{"compound": "Co4B2S6O25", "space_group": "P-1", "method": "hybrid DFT (HSE06)", "computed Eg [eV]": 4.8}